vdW-DF2 run on rhombohedral SnGe9Si6 in R3m, #160, neutral V_Ge (site 2 of 9), 48-atom cell, from the pure elements (remark: doubtful: it includes the strain energy of another functional's geometry) finished: E_f = 1.35 eV
BEEF-vdW run on Y2Pd9Te in P4/mmm, Bi substituting for Y, 1 in 4 (remark: doubtful: it includes the strain energy of another functional's geometry) finished: ΔE_sub = 2.59 eV